Calculated properties

1. amorphous In-Zn oxide (In:Zn = 1:3), O atom (bonded to 4 Zn; 2.96 Å from the defect) at interstitial H (charge +1; as a hydroxyl; nearest metals Zn at 2.3 Å, Zn at 2.5 Å, In at 2.8 Å, In at 2.8 Å and In at 3.0 Å): LAK on r2SCAN geometries (remark: such values missed their lab check; a learned potential made the glass; includes a lasting rearrangement of the glass) ¹⁷O C_Q -2.56 MHz